Task: estimate the DFT-PBEsol result for tetragonal Cd2Hg2ZnS5 in I-4m2 (-0.5% biaxial strain in the (001) plane).
Answer: calculated lowest direct bandgap 0.435 eV